When Ru6WNbSi4 (I4/mmm) (uniaxial strain ∥ [001]: -1%) is calculated with DFT (PBEsol) (remark: without LO-TO splitting), the top zone-centre optical mode is 423 1/cm.
When IrTiGe (P-6m2) is calculated with DFT-LDA, the mean atomic volume is 14.5 Å³ per atom.
When Ag2Ge2Si2As5P (P1) is calculated with SevenNet-0 (machine-learned potential) (remark: doubtful: it relaxed to a cell whose proportions differ from the given one's by over 8%), the G_VRH is 14.34 GPa, the Young's modulus (Voigt–Reuss–Hill average) is 39.71 GPa, the highest Γ-point phonon frequency of the simulation cell is 422.9 1/cm, the excess enthalpy over a mechanical mixture of Cm AgGeSiP3 and Cm AgGeSiAs3 is -19.39 meV per atom, the ν_VRH is 0.384 and the longitudinal sound velocity v_l (polycrystalline) is 3.932 km s⁻¹.
We ran MACE-MPA-0 (machine-learned potential) on ScRbGeCl6 (P312) and found that its lowest optical phonon frequency at Γ (imaginary shown as negative) is -25.90 1/cm.
When ordered HgS0.4Se0.4Te0.2 (R3m) is calculated with Stillinger-Weber (force field), the mean atomic volume is 27.8 Å³ per atom.
We ran DFT (PBEsol) on Ba2SnMnO6 (Fm-3m) (remark: not the ground state; doubtful: the gap is so narrow that the bands may be crossed or inverted) and found that its theoretical band gap is 0.04 eV.
When ordered Cs1.5K0.5Se (P-4m2) (using the Cs3KS2 cell parameters) is calculated with hybrid DFT (HSE06), the theoretical band gap is 2.72 eV.
We ran LMBJ on Sr2TeH2 (I4/mmm) and found that its theoretical lowest direct band-gap energy E_dir is 2.623 eV.
We ran optB88-vdW on Ba4P2O (Cmce) (+1% biaxial strain in the (001) plane) and found that its mean atomic volume is 32.3 Å³ per atom.
We ran hybrid DFT (HSE06) on Zn5Pt3 (Cmmm) (remark: doubtful: it includes the strain energy of another functional's geometry) and found that its formation energy per atom is -0.59 eV per atom.
When Ga2CuAgSe4 (I-42m) is calculated with DFT (PBEsol), the G_VRH is 23.15 GPa, the Young's modulus (Voigt–Reuss–Hill average) is 62.12 GPa, the elastic stiffness c11 is 83.48 GPa, the elastic stiffness c12 is 54.88 GPa, the elastic stiffness c13 is 56.25 GPa and the elastic stiffness c33 is 87.01 GPa.
We ran DFT (r2SCAN) on ordered K2Se0.5S2.5 (Cm) and found that its formation energy per atom is -0.98 eV per atom.
We ran SevenNet-0 (machine-learned potential) on ordered GaP0.8As0.2 (R3m) and found that its formation energy per atom is -0.41 eV per atom.
When BaO (Fm-3m) is measured, the static permittivity is 34 (298 K). When B8 barium monoxide is calculated with DFT (PBEsol), the ε(0) is 26.5.
We ran DFT (PBEsol) on Zn3AuIr2 (Cmmm) (remark: without LO-TO splitting) and found that its top zone-centre optical mode is 223 1/cm.
We ran r2SCAN-L on Ir4YSr (F-43m) and found that its formation energy per atom is -0.59 eV per atom.
When anti-NiAs-type niobium mononitride (uniaxial strain ∥ [1-100]: -1.5%) is calculated with WC+SOC, the electronic DOS in a window of about ±0.2 eV centered on the Fermi energy is 0.204 states/eV per atom and the ⟨v_F⟩ is 4.402 10⁵ m/s.
When Lu2BaAs2 (I4/mmm) is calculated with OFR2, the electronic DOS in a window of about ±0.2 eV centered on the Fermi energy is 0.850 states/eV per atom.
When barium aluminum tantalate (Ba2AlTaO6) (P4/mmm) is calculated with DFT (PBEsol) (remark: doubtful), the reciprocal of the direction-averaged inverse hole effective mass is 1.400 m_e.
We ran WC on Zn3Cd4S5Te2 (R3m) and found that its mean atomic volume is 24.4 Å³ per atom.
We ran PET-OMAD-S (machine-learned potential) on Zn6S3SeTe2 (P3m1) and found that its G_VRH is 27.45 GPa, its Young's modulus (Voigt–Reuss–Hill average) is 71.72 GPa, its elastic stiffness c11 is 98.84 GPa, its elastic stiffness c12 is 46.21 GPa, its elastic stiffness c13 is 36.76 GPa and its elastic stiffness c33 is 118.2 GPa.
When aluminium niobate (AlNbO4) (Pnc2) is calculated with DFT (r2SCAN) (remark: doubtful), the reciprocal of the direction-averaged inverse hole effective mass is 2.017 m_e.
We ran DFT-LDA on BiLi2RbBr3Cl3 (P1) ((100) biaxial strain, ε = +1%) and found that its theoretical lowest direct band-gap energy E_dir is 3.485 eV.
When Sn4Au2Pd (R-3m) (uniaxial strain ∥ [0001]: +2%) is calculated with PET-MAD-S 1.6 (machine-learned potential) (remark: without LO-TO splitting), the top zone-centre optical mode is 166 1/cm.